Simulation summary

| formula | symmetry | system | theory | remark | result |
|---|---|---|---|---|---|
| amorphous In-Zn-O with In:Zn = 1:2 | - | Zn atom (bonded to 5 O; to 4 O without the defect; 2.31 Å from the defect) at an O vacancy (charge +2; the missing O was bonded to 1 In and 3 Zn; nearest metals Zn at 1.9 Å, Zn at 2.3 Å, In at 2.3 Å, Zn at 2.6 Å and Zn at 2.9 Å) | LAK on r2SCAN geometries | such values missed their lab check; a learned potential made the glass | ⁶⁷Zn quadrupolar coupling constant C_Q -25.9 MHz |
| a-InGaZnO4 surface at a coverage of 6.9 OH/nm² | - | band of the O-H stretch of hydrogen-bonded OH bonded to Ga and In (the lower in wavenumber of 2 such; one mode per cell) at the reacting site before the step O-SiH2(NEt2)* + H2O → O-SiH2(OH)* + HNEt2 (earlier: SiH2(NEt2)2 binds at O-H and loses NEt2 as HNEt2), 1.2 nm² surface cell | DFT (PBEsol) | one small patch, and a learned potential made the glass | mean bond distance of the stretching bonds 1.010 Å |
| HfZrO4 | Pc | Ag on Hf's site, polar orthorhombic phase, Hf and Zr in alternate (001) planes, charge 0, spin 1/2, about C1 symmetry, nucleus: Zr with 7 O at 2.02 to 2.27 Å, 2.1 Å from the atom with the most spin | r2SCAN on HSE06 geometries | hardly checked against measurements for such a metal; the isotropic part lacks core polarization; in a test radical the isotropic part was over 25% off the all-electron value | b(⁹¹Zr) (axial hf coupling, A∥ = a + 2b) -0.32 MHz |
| reaction of H3PO4 with AlCl2(H2O)–NHAl(OH)2(H2O) (model compound for AlN) that cleaves the Al–N linkage in aqueous solution | - | 3 additional explicit H₂O, etchant at 1 mol L⁻¹, path starting with binding of the new group at the metal center | ωB97M-V/C-PCM//B3LYP-D4 | this method missed its lab check; includes the metal's uptake of water; the metal may hold too few waters; forms with a further bridge, which can be much lower, were left out | reactant-complex free energy at 25 °C, referenced to the free reactants -31.1 kJ mol⁻¹; ΔG of TS1 for Al-O bond formation at 25 °C with respect to the separate reactants -19.0 kJ mol⁻¹; ΔG(separated reactants → intermediate) at 25 °C, with the bond still intact and a new ligand other than water on the metal -61.7 kJ mol⁻¹; ΔG(isolated reactants → transition state 2) for cleavage of the Al–N bond at 25 °C 3.9 kJ mol⁻¹; free energy of the product complex with respect to the isolated reactants at 25 °C -114.7 kJ mol⁻¹ |